Simulation summary

## Y2Gd2O4TeF2 (I4/mmm), U: 5, valence: 3
r²SCAN+U, with Gd³⁺ and U = 5 eV results
position of the highest filled 4f level by r2SCAN+U: -7.2 eV
position of the lowest empty 4f level by r2SCAN+U: 4.5 eV

## TmHO (F-43m), U: 5, valence: 3
r²SCAN+U, with Tm³⁺ and U = 5 eV results
position of the highest filled 4f level by r2SCAN+U: -2.7 eV
position of the lowest empty 4f level by r2SCAN+U: 3.5 eV